Simulation summary

[rev-vdW-DF2] MoO2I2* + H* → MoO2I* + HI* on Mo(111) (remark: this method missed its lab check; a bond is so stretched that an adsorbate may be little more than its pieces; no saddle, and the path may rise further; the top lies below the separated reactants or products): activation energy along the proposed path, from separately adsorbed reactants = 2.14 eV
[RPBE//rev-vdW-DF2] PtF6* + Zn* → PtF5* + ZnF* on Pt(111) (remark: a lower minimum lies just before the saddle; no saddle was found on the path; the top lies below the separated reactants or products): activation energy along the proposed path, from separately adsorbed reactants = -0.28 eV